Calculated properties

crystal & case & theory & remark & ionization energy [eV] \\
\hline
In3Ga5Se8 & sheet & r2SCAN+D3(BJ) & doubtful & 6.05 \\
InI & sheet, -0.5% uniaxial strain in its plane, at right angles to a shortest lattice vector & DFT (PBE) & - & 4.86 \\
PbSe & free-standing 2D crystal & r2SCAN+rVV10 & - & 4.52 \\
MoSSe & sheet & DFT (PBEsol) & doubtful & 5.45 \\
HfPtS2Se2 & sheet & r2SCAN meta-GGA & - & 5.98 \\
Ga4TeSeS2 & sheet, +4% biaxial strain in its plane & r2SCAN meta-GGA & doubtful & 6.17 \\
InBr & free-standing 2D crystal & DFT (PBE) & - & 5.04 \\
GaAlIn₄Se₆ & free-standing 2D crystal & HSE06@PBE & doubtful & 6.42 \\
NaSbSeTe & free-standing 2D crystal, -1.2% uniaxial strain along the shortest lattice vector & r2SCAN+D3(BJ) & - & 4.53 \\
ordered SnS₀.₅Se₀.₅ & free-standing 2D crystal & r2SCAN meta-GGA & doubtful: it relaxed to a cell whose proportions differ from the given one's by over 8% & 4.85 \\
ordered GeS₀.₅Se₀.₅ & free-standing 2D crystal, εxx = +4%, other strain components zero, x ∥ shortest lattice vector & rev-vdW-DF2 & - & 4.95 \\
ordered InSe₀.₅S₀.₅ & free-standing 2D crystal, -1.2% in-plane biaxial strain & r2SCAN+D4 & doubtful & 6.57 \\